H2 La1 O4 Y1 (Pm, #6) / HSE06@PBE / theoretical largest energy gap near the Fermi level 5.644 eV / theoretical electronic gap between occupied and empty levels 5.644 eV
ordered Ga0.6Al0.4As0.4Sb0.6 (R3m, #160) / RPBE / theoretical largest energy gap near the Fermi level 0.217 eV / theoretical electronic gap between occupied and empty levels 0.217 eV
BaI2 (P31m), neutral Ba interstitial, 27-atom cell / GGA-PBEsol / theoretical largest energy gap near the Fermi level 2.713 eV / theoretical electronic gap between occupied and empty levels 0.000 eV
scandium yttrium oxide Sc4Y2O9 (R3, #146) / r²SCAN+D3(BJ) / theoretical largest energy gap near the Fermi level 4.144 eV / theoretical electronic gap between occupied and empty levels 4.144 eV